Calculated properties

With HSE06-D3(BJ)//r2SCAN+rVV10 with a CCSD(T) cluster correction, we obtain for the etch step (*O)SiF(CH3)2 + H2O(g) → *OH + SiF(CH3)2(OH)(g) (H2O breaking the last Si-O back bond) on α-cristobalite SiO2(101) slab terminated by 4.9 single Si–OH groups per nm² of surface (periodic slab with a lateral area of 1.63 nm²) (remark: not checked against measurements) an adsorption energy before reaction (negative if bound) of -0.64 eV, a reaction energy (from the separated reactants to the separated products) of 0.55 eV, a reaction energy (from the separated reactants to the adsorbed products, before desorption) of -0.26 eV and a desorption energy of the gaseous product of 0.81 eV.

Calculations on a Ta–Sc defect pair (TaHf–ScHf) in orthorhombic HfO2 (Pca2_1) (charge +1, spin 1/2, about C1 symmetry, nucleus: Sc with 7 O at 2.10 to 2.30 Å, part of the defect, 2.15 Å from the atom with the most spin) with DD-PBE0 on HSE06 geometries (remark: transition-metal guests' couplings missed their lab check; the electron may be partly the host's own) yield an isotropic ⁴⁵Sc hyperfine coupling a of -14.5 MHz and an axial ⁴⁵Sc hyperfine coupling b (A∥ = a + 2b) of -0.36 MHz.